With HISS, we obtain for CoPt₂ (C2/m, No. 12) a DOS within ~0.4 eV of EF of 0.346 states/eV per atom, a near-EF spin polarization of -22.10 % and a largest single-site spin moment (m_max) of 2.519 Bohr magnetons.